## ScHf2Fe9 in R-3m, -4.5% uniaxial strain along [0001]
DFT-PBEsol results
spin polarisation near the Fermi level: -9.48 %
largest spin moment on one atom: 1.775 μB
uniaxial stress, positive in tension: -10.71 GPa

## rhombohedral IrCo3Ag in R3m, rhombohedral
DFT-r2SCAN results
spin polarisation near the Fermi level: -65.55 %
largest spin moment on one atom: 2.062 μB

## Mn6NiBi2 in P-62m
DFT-PBEsol results
remark: doubtful
spin polarisation near the Fermi level: 20.52 %

## orthorhombic Cr3Fe in Cmcm, orthorhombic
DFT-r2SCAN results
remark: doubtful
spin polarisation near the Fermi level: 20.35 %
largest spin moment on one atom: 3.013 μB

## tetragonal CaCo2Ge2 in I4/mmm, tetragonal, lattice parameters set to CaCo2Sn2 values
r2SCAN+rVV10 results
spin polarisation near the Fermi level: -13.76 %
largest spin moment on one atom: 0.757 μB

## MnP2Se2 in P-3m1
rev-vdW-DF2 results
remark: doubtful
spin polarisation near the Fermi level: -24.51 %

## trigonal BaScRhO6 in P-31c, trigonal, biaxially strained by -3% in the (0001) plane, cell otherwise fixed
DFT-r2SCAN results
remark: doubtful: the average over energy may be far from the value at the Fermi level itself, and can even change the other way
spin polarisation near the Fermi level: 36.71 %

## orthorhombic Mn4Fe2AlGa in Pmmm, orthorhombic
vdW-DF-cx results
spin polarisation near the Fermi level: 6.93 %
largest spin moment on one atom: 1.882 μB